Computed values

Task: estimate the HSE06 (partly with r²SCAN force constants) + T-matrix result for a gadolinium-for-magnesium substitution in magnesia (Fm-3m, #225) (charge state +1) (remark: not checked against measurements; the defect's scattering is probably a little low; a weak resonance can come from the cell's size).
Answer: resonance frequency for phonon scattering 3.8 THz